Simulation summary

Calculations on LuYSc2O6 in P4/mmm with DFT-PBEsol (remark: doubtful: it includes the strain energy of another functional's geometry) yield an E_f of -3.22 eV/atom.
With DFT-r2SCAN, we obtain for Ni7AuIn4 in P2/m an E_f of -0.06 eV/atom.
With PBE+D4, we obtain for ordered Mg0.25Zn0.75S in Pm (Pm atomic arrangement with 33% mixed pairs) (remark: doubtful: it includes the strain energy of another functional's geometry) an E_f of -1.07 eV/atom.
With MACE-MPA-0+D3(BJ) (machine-learned potential), we obtain for Zn2NBr in Pnma an E_f of -0.49 eV/atom.
Calculations on Rb3CuMnO4 in Cmcm with PBE+U yield an E_f of -1.54 eV/atom.
With DFT-PBE, we obtain for NaAuBr3 in C2/m an E_f of -0.80 eV/atom.
With DFT-r2SCAN, we obtain for Cd3F2Br4 in I4/mmm (remark: doubtful: it includes the strain energy of another functional's geometry) an E_f of -1.44 eV/atom.
With PBE+U, we obtain for CaV2O4 in Pnma an E_f of -2.81 eV/atom.
Calculations on defect chalcopyrite HgGa2S4 with MACE-MPA-0 (machine-learned potential) yield an E_f of -0.55 eV/atom.
With DFT-r2SCAN, we obtain for LaAg2 in P6/mmm an E_f of -0.30 eV/atom.
With vdW-DF-C09, we obtain for TaWO4 in I-4m2 an E_f of -2.46 eV/atom.
With DFT-r2SCAN, we obtain for ordered ZnSe0.5Te0.5 in P3m1 an E_f of -0.67 eV/atom.
Calculations on LuCo4B in P6/mmm (spins ferromagnetic) with DFT-PBEsol yield an E_f of -0.34 eV/atom.
Calculations on Ge3Hf3N8 in P-6 with DFT-PBE (remark: doubtful: it includes the strain energy of another functional's geometry) yield an E_f of -0.62 eV/atom.
With PET-OMat-S (machine-learned potential), we obtain for NbAl5 in R-3c an E_f of -0.23 eV/atom.
Calculations on YInN2 in P4/mmm with DFT-PBEsol yield an E_f of -0.86 eV/atom.